{"formula": "4H-SiC", "case": "In-for-C substitution (In_C), polytype 4H, h site of the C sublattice, defect charge -1", "xc": "PBEsol (partly with r2SCAN force constants) + T-matrix", "remark": "not checked against measurements; the defect's scattering is probably a little low; a charged defect's resonance can depend on the cell's size; from a small supercell, whose images affect the defect strongly", "lowest resonant phonon-scattering frequency (sharp or broad, from the scattering phase shifts) [THz]": 3.4}
{"formula": "zinc-blende GaAs", "sg": "F-43m", "case": "C on As's site, charge -1", "xc": "PBEsol (partly with r2SCAN force constants) + T-matrix", "remark": "not checked against measurements; the defect's scattering is probably a little low; a charged defect's resonance can depend on the cell's size", "lowest resonant phonon-scattering frequency (sharp or broad, from the scattering phase shifts) [THz]": 3.2}